[r²SCAN+SOC] W5MoN6 (P3m1), neutral N vacancy (site 2 of 6), 48-atom cell: mean density of states in a window of roughly ±0.4 eV centred on E_F = 0.637 states/eV per atom
[r²SCAN] Ir5Co4 (I4/mmm), (100) surface, 7.8 Å film (remark: not the ground state): avg. NN distance r_NN = 2.473 angstrom, vertical distance between the film's topmost and bottommost nuclei = 6.410 angstrom, minimum distance between any two atoms = 2.314 angstrom
[HSE06] (100)-oriented In3Ru surface (P42/mnm, no. 136), 17.5 Å thick film (remark: doubtful: it includes the strain energy of another functional's geometry): E_surf = 1.6 J/m^2
[r²SCAN] Mg9LaSc2 (C2/m), Zr substituting for Sc, 1 in 6: mean density of states in a window of roughly ±0.4 eV centred on E_F = 0.837 states/eV per atom
[LDA+SOC] MnSe8Sn2V (P-1, no. 2) (remark: not the ground state): theoretical energy band gap = 0.0 eV
[PBEsol] Bi3Sr2 (Pnna, no. 52), neutral V_{Bi} center (10-fold site), 40-atom supercell, Bi-rich conditions (remark: doubtful): E_form = 1.2 eV
[r²SCAN] As2Zn (I4122, no. 98): theoretical widest gap in the density of states around E_F = 0.701 eV, theoretical E_LUMO − E_HOMO = 0.701 eV [measured: As2Zn (P21/c): band gap = 0.9 eV (298 K)]
[r²SCAN] CoLaOP, film with its surfaces parallel to the (100) planes, t ≈ 10 Å, outermost La atoms replaced with Lu (remark: doubtful): mean density of states in a window of roughly ±0.2 eV centred on E_F = 0.279 states/eV per atom
[PBEsol] CdS (P42/mnm, no. 136): K_0 = 56 GPa [measured: CdS (hexagonal, P63mc): bulk modulus = 61.4 GPa (single crystal, 293 K, Reuss value from single-crystal elastic constants)]
[r²SCAN] (110)-oriented rock-salt PoSr surface, 11.9 Å thick film: E_vac − E_CBM = 2.6 eV
[rev-vdW-DF2] Au3In4Sn2 (I-4m2), neutral C interstitial, 45-atom cell: mean density of states in a window of roughly ±0.4 eV centred on E_F = 0.358 states/eV per atom
[EAM (force field)] CuNi4 (C2/m, no. 12): G_Hill = 82.69 GPa, VRH Young's modulus = 213.5 GPa, ν_VRH = 0.291, longitudinal sound velocity v_l (polycrystalline) = 5.599 km s⁻¹, polycrystalline transverse sound velocity = 3.040 km s⁻¹, Debye temperature Θ_D from the average sound velocity = 453.1 K
[r²SCAN] (110)-oriented Mg5PdRh4 surface (P4/mmm, no. 123), 4.4 Å thick film: theoretical energy band gap = 0.0 eV
[r²SCAN+D3(BJ)] Mg7InSn2 (I4/mmm), (100) surface, 7.2 Å film: theoretical energy band gap = 0.0 eV
[LDA] F6NaRb2Tl (Fm-3m, no. 225), Pb_{Tl} center, site fraction 1/4: net spin magnetic moment per cell = 0.988 μ_B, largest local magnetic moment (spin contribution) = 0.275 μ_B
[PBEsol] Bi4Pt3Te2 (P31m, no. 157): mean density of states in a window of roughly ±0.2 eV centred on E_F = 0.390 states/eV per atom
[r²SCAN] CaGePt (P31m, no. 157), As_{Ge} center, site fraction 1/9: lattice parameter along the a axis = 7.104 angstrom, cell parameter along the c axis = 4.018 angstrom, mean distance between the dopant and its 4 nearest neighbours = 2.746 angstrom, ΔV_atom/V_atom = 0.098 %
[HSE06] (100)-oriented ordered CdS0.5Te0.5 surface (Pmn21, no. 31), 8.7 Å thick film: E_vac − E_CBM = 3.8 eV
[r²SCAN] Ni6AlTe2 (Cm): lattice parameter along the a axis = 5.234 angstrom, b-axis lattice constant = 5.234 angstrom, cell parameter along the c axis = 9.769 angstrom
[PET-MAD-S 1.6+D3(BJ) (machine-learned potential)] Al2Cl2SSe (Pm, no. 6): G_Hill = 15.17 GPa, VRH Young's modulus = 38.59 GPa, ΔH_mix relative to AlSCl (P3m1) and AlSeCl (P3m1) = 4.363 meV per atom, ν_VRH = 0.272
[PBEsol] (110)-oriented fergusonite GdNbO4 surface, 14.4 Å thick film: magnetic moment per atom = 1.2 μB/atom
[r²SCAN] CoIrZr2 (R-3m, no. 166), neutral V_{Zr} center, 32-atom host supercell, chemical potentials taken from the elemental phases: E_form = 2.9 eV
[HSE06] ZrPtSe2Te2 (P3m1), neutral Zr-on-Pt antisite (next to 3 Se and 3 Te), 36-atom cell, from the pure elements (remark: doubtful: it includes the strain energy of another functional's geometry): E_form = -1.3 eV
[r²SCAN] NiPdRh4Zn6 (I4/mmm, no. 139): volume = 13 Å^3/atom
[r²SCAN] Al2C3W5 (R-3m, no. 166), Mo_{W} center (site 3 of 3), site fraction 1/20 (remark: doubtful: the cells may differ in a second way, such as a distortion that only some of them made, so their differences needn't come from the stated change): lattice parameter along the a axis = 3.010 angstrom, cell parameter along the c axis = 48.62 angstrom, ΔV_atom/V_atom = -0.070 %
[HSE06] FeSi-type AlPd (remark: doubtful: it includes the strain energy of another functional's geometry): E_f = -1.1 eV/atom [measured: AlPd (phase not stated): formation enthalpy = -0.846 eV/atom (298 K)]
[HSE06+D3(BJ)] ScSe5 (Cmcm, no. 63), 2D slab, layer count 1 (remark: doubtful): mean density of states in a window of roughly ±0.2 eV centred on E_F = 0.243 states/eV per atom
[WC] Hf4N2SZn (P-6m2, no. 187), neutral N_{i} center, 32-atom host supercell, chemical potentials taken from the elemental phases (remark: doubtful: it includes the strain energy of another functional's geometry): E_form = -1.6 eV
[r²SCAN+D3(BJ)] TaWS2Se2 (P3m1), neutral S-on-Se antisite (next to 3 W), 24-atom cell: mean radial shift ⟨Δr⟩ of the defect's first neighbours (negative if inward) = -0.024 angstrom, max. displacement of host atoms = 0.025 angstrom
[PBEsol] Co7Pd4Ni5 (Pmm2): mean density of states in a window of roughly ±0.4 eV centred on E_F = 1.138 states/eV per atom, spin polarization around the Fermi energy = -68.90 %, largest local magnetic moment (spin contribution) = 1.856 μ_B
[PET-OMat-S (machine-learned potential)] Ga2Hf6N (Fm-3m, no. 225): ν_VRH = 0.359, longitudinal sound velocity v_l (polycrystalline) = 3.908 km s⁻¹, polycrystalline transverse sound velocity = 1.835 km s⁻¹, Debye temperature Θ_D from the average sound velocity = 232.5 K
[SG4] (100)-oriented B2IrLaRu surface (I-4m2, no. 119), 3.9 Å thick film: work function = 4.6 eV